- titanium zinc nitride Ti4ZnN2 (R-3m): r2SCAN weighted surface energy of the Wulff shape 1.835 J/m^2, flatness of the equilibrium crystal shape 1.02, equilibrium crystal shape (ECS) elongation 1, Wadell sphericity of the Wulff polyhedron 0.88, E_f of a 5 nm nanoparticle -1.063 eV atom⁻¹
- Sc4SbTe3 (P6_3/mmc): r2SCAN weighted surface energy of the Wulff shape 0.78 J/m^2, Wulff area fraction of the main facet family 45 %, flatness of the equilibrium crystal shape 1, equilibrium crystal shape (ECS) elongation 1.12, Wadell sphericity of the Wulff polyhedron 0.94, E_f of a 5 nm nanoparticle -1.152 eV atom⁻¹
- Ti-Al compound Ti3Al7 (I4_1/amd): r2SCAN weighted surface energy of the Wulff shape 1.45 J/m^2, flatness of the equilibrium crystal shape 1.03, equilibrium crystal shape (ECS) elongation 1, E_f of a 5 nm nanoparticle -0.254 eV atom⁻¹
- W3B2 (Cmmm): r2SCAN weighted surface energy of the Wulff shape 2.97 J/m^2, Wulff area fraction of the main facet family 52.3 %, flatness of the equilibrium crystal shape 1.03, equilibrium crystal shape (ECS) elongation 1.01, Wadell sphericity of the Wulff polyhedron 0.92, E_f of a 5 nm nanoparticle -0.012 eV atom⁻¹
- Ti-Nb-Bi compound Ti2NbBi (P4/mmm): PBEsol weighted surface energy of the Wulff shape 1.41 J/m^2, Wulff area fraction of the main facet family 45 %, flatness of the equilibrium crystal shape 1.11, equilibrium crystal shape (ECS) elongation 1, Wadell sphericity of the Wulff polyhedron 0.91, E_f of a 5 nm nanoparticle 0.038 eV atom⁻¹
- hafnium tin nitride Hf3SnN (Cmcm): r2SCAN weighted surface energy of the Wulff shape 1.63 J/m^2, Wulff area fraction of the main facet family 41.1 %, flatness of the equilibrium crystal shape 1.02, equilibrium crystal shape (ECS) elongation 1.2, Wadell sphericity of the Wulff polyhedron 0.93, E_f of a 5 nm nanoparticle -0.777 eV atom⁻¹
- scandium zirconium nitride Sc5ZrN4 (Cm): r2SCAN weighted surface energy of the Wulff shape 1.44 J/m^2, Wulff area fraction of the main facet family 64 %, flatness of the equilibrium crystal shape 1.01, equilibrium crystal shape (ECS) elongation 1.02, E_f of a 5 nm nanoparticle -1.533 eV atom⁻¹
- Fe8Ga (R-3): r2SCAN weighted surface energy of the Wulff shape 2.38 J/m^2, flatness of the equilibrium crystal shape 1, equilibrium crystal shape (ECS) elongation 1.006, Wadell sphericity of the Wulff polyhedron 0.97, E_f of a 5 nm nanoparticle 0.155 eV atom⁻¹
- Al2GeTe (Pmc2_1): r²SCAN+rVV10 weighted surface energy of the Wulff shape 0.627 J/m^2, Wulff area fraction of the main facet family 40 %, flatness of the equilibrium crystal shape 1.77, E_f of a 5 nm nanoparticle -0.092 eV atom⁻¹
- Sr-Ag compound SrAg2 (Imma): r²SCAN+rVV10 weighted surface energy of the Wulff shape 0.816 J/m^2, Wulff area fraction of the main facet family 41 %, flatness of the equilibrium crystal shape 1.15, equilibrium crystal shape (ECS) elongation 1.05, Wadell sphericity of the Wulff polyhedron 0.94, E_f of a 5 nm nanoparticle -0.101 eV atom⁻¹
- Rh-Ta-Ga compound Rh2TaGa (Fm-3m): r2SCAN weighted surface energy of the Wulff shape 1.60 J/m^2, flatness of the equilibrium crystal shape 1, equilibrium crystal shape (ECS) elongation 1, Wadell sphericity of the Wulff polyhedron 0.96, E_f of a 5 nm nanoparticle -0.405 eV atom⁻¹
- yttrium gallium nitride Y4Ga2N (I4/mmm): PBEsol (remark: with most of the surface rearranged) weighted surface energy of the Wulff shape 1.08 J/m^2, Wulff area fraction of the main facet family 39 %, flatness of the equilibrium crystal shape 1.425, equilibrium crystal shape (ECS) elongation 1, Wadell sphericity of the Wulff polyhedron 0.92, E_f of a 5 nm nanoparticle -0.680 eV atom⁻¹
- Zr-Mn-Cu compound Zr4MnCu (I422): r2SCAN weighted surface energy of the Wulff shape 1.69 J/m^2, flatness of the equilibrium crystal shape 1, equilibrium crystal shape (ECS) elongation 1.04, Wadell sphericity of the Wulff polyhedron 0.97, E_f of a 5 nm nanoparticle 0.204 eV atom⁻¹
- U-Tc-Ni compound UTc2Ni (I4/mmm): r2SCAN (remark: with most of the surface rearranged) weighted surface energy of the Wulff shape 1.339 J/m^2, flatness of the equilibrium crystal shape 1, equilibrium crystal shape (ECS) elongation 1.18, E_f of a 5 nm nanoparticle 0.237 eV atom⁻¹
- Fe-Al compound Fe5Al6 (I4/mmm): r2SCAN weighted surface energy of the Wulff shape 1.75 J/m^2, flatness of the equilibrium crystal shape 1.166, equilibrium crystal shape (ECS) elongation 1
- Nb-Mn-Pd compound NbMn2Pd9 (P4/mmm): r2SCAN weighted surface energy of the Wulff shape 1.641 J/m^2, flatness of the equilibrium crystal shape 1.13, Wadell sphericity of the Wulff polyhedron 0.93, E_f of a 5 nm nanoparticle -0.187 eV atom⁻¹
- bismuth tantalum oxide BiTa3O9 (Pnma): r2SCAN weighted surface energy of the Wulff shape 1.02 J/m^2, Wulff area fraction of the main facet family 34 %, flatness of the equilibrium crystal shape 1.08, equilibrium crystal shape (ECS) elongation 1.21, E_f of a 5 nm nanoparticle -2.673 eV atom⁻¹
- AlBiTeO6 (P312): PBEsol weighted surface energy of the Wulff shape 0.97 J/m^2, Wulff area fraction of the main facet family 34 %, flatness of the equilibrium crystal shape 1.23, equilibrium crystal shape (ECS) elongation 1, Wadell sphericity of the Wulff polyhedron 0.941, E_f of a 5 nm nanoparticle -1.648 eV atom⁻¹
- Ti16C5N3 (R-3m): r2SCAN weighted surface energy of the Wulff shape 2.069 J/m^2, flatness of the equilibrium crystal shape 1, equilibrium crystal shape (ECS) elongation 1.03, E_f of a 5 nm nanoparticle -0.756 eV atom⁻¹
- tantalum platinum selenide Ta2PtSe7 (C2/m): vdW-DF3-opt2 weighted surface energy of the Wulff shape 0.38 J/m^2, Wulff area fraction of the main facet family 58 %, flatness of the equilibrium crystal shape 2.57, equilibrium crystal shape (ECS) elongation 1.4, Wadell sphericity of the Wulff polyhedron 0.74, E_f of a 5 nm nanoparticle -0.546 eV atom⁻¹
- Fe-Co-Ga compound FeCo6Ga3 (R3m): r2SCAN weighted surface energy of the Wulff shape 2.04 J/m^2, flatness of the equilibrium crystal shape 1.09, equilibrium crystal shape (ECS) elongation 1, Wadell sphericity of the Wulff polyhedron 0.94, E_f of a 5 nm nanoparticle 0.012 eV atom⁻¹
- Al6C3N2 (R-3m): r2SCAN weighted surface energy of the Wulff shape 1.32 J/m^2, Wulff area fraction of the main facet family 53 %, flatness of the equilibrium crystal shape 1.61, equilibrium crystal shape (ECS) elongation 1, Wadell sphericity of the Wulff polyhedron 0.81, E_f of a 5 nm nanoparticle -0.544 eV atom⁻¹
- MgMnTe2 (P-3m1): r²SCAN+rVV10 weighted surface energy of the Wulff shape 0.52 J/m^2, Wulff area fraction of the main facet family 38 %, flatness of the equilibrium crystal shape 1, equilibrium crystal shape (ECS) elongation 1.024, Wadell sphericity of the Wulff polyhedron 0.95, E_f of a 5 nm nanoparticle -0.651 eV atom⁻¹
- distrontium cerium oxide (Sr2CeO4) (Pbam): r²SCAN+rVV10 weighted surface energy of the Wulff shape 1.10 J/m^2, Wulff area fraction of the main facet family 31 %, flatness of the equilibrium crystal shape 1, equilibrium crystal shape (ECS) elongation 1.17, Wadell sphericity of the Wulff polyhedron 0.93, E_f of a 5 nm nanoparticle -3.245 eV atom⁻¹
- NaCl-type scandium monoantimonide: PBEsol weighted surface energy of the Wulff shape 0.654 J/m^2, Wulff area fraction of the main facet family 100 %, flatness of the equilibrium crystal shape 1, equilibrium crystal shape (ECS) elongation 1, Wadell sphericity of the Wulff polyhedron 0.81, E_f of a 5 nm nanoparticle -0.841 eV atom⁻¹
- ZrMoN (P4/nmm): PBEsol weighted surface energy of the Wulff shape 1.94 J/m^2, Wulff area fraction of the main facet family 55 %, flatness of the equilibrium crystal shape 1.359, equilibrium crystal shape (ECS) elongation 1, Wadell sphericity of the Wulff polyhedron 0.81, E_f of a 5 nm nanoparticle -1.026 eV atom⁻¹
- Ta-Pd compound Ta4Pd (P4/nmm): r2SCAN weighted surface energy of the Wulff shape 2.35 J/m^2, Wulff area fraction of the main facet family 26.5 %, flatness of the equilibrium crystal shape 1.36, equilibrium crystal shape (ECS) elongation 1, Wadell sphericity of the Wulff polyhedron 0.92, E_f of a 5 nm nanoparticle 0.173 eV atom⁻¹
- yttrium bismuth telluride Y3BiTe2 (P-3m1): r²SCAN+rVV10 weighted surface energy of the Wulff shape 0.58 J/m^2, Wulff area fraction of the main facet family 100 %, flatness of the equilibrium crystal shape 1.007, equilibrium crystal shape (ECS) elongation 1, Wadell sphericity of the Wulff polyhedron 0.81, E_f of a 5 nm nanoparticle -1.264 eV atom⁻¹
- vanadium tungsten aluminum carbide V3WAl2C2 (P6_3/mmc): r2SCAN weighted surface energy of the Wulff shape 2.49 J/m^2, Wulff area fraction of the main facet family 46 %, flatness of the equilibrium crystal shape 1, equilibrium crystal shape (ECS) elongation 1.16, Wadell sphericity of the Wulff polyhedron 0.93, E_f of a 5 nm nanoparticle -0.225 eV atom⁻¹
- Ti-In compound Ti13In3 (P-6m2): r2SCAN weighted surface energy of the Wulff shape 1.722 J/m^2, flatness of the equilibrium crystal shape 1.05, equilibrium crystal shape (ECS) elongation 1, Wadell sphericity of the Wulff polyhedron 0.95, E_f of a 5 nm nanoparticle 0.124 eV atom⁻¹
- uranium zirconium nitride UZr2N3 (C2/m): r2SCAN weighted surface energy of the Wulff shape 1.477 J/m^2, flatness of the equilibrium crystal shape 1, equilibrium crystal shape (ECS) elongation 1.02, E_f of a 5 nm nanoparticle -1.629 eV atom⁻¹
- Sc-Tc-Ga compound Sc3TcGa2 (P-3m1): r2SCAN weighted surface energy of the Wulff shape 1.79 J/m^2, Wulff area fraction of the main facet family 19 %, flatness of the equilibrium crystal shape 1.01, equilibrium crystal shape (ECS) elongation 1, Wadell sphericity of the Wulff polyhedron 0.97, E_f of a 5 nm nanoparticle -0.381 eV atom⁻¹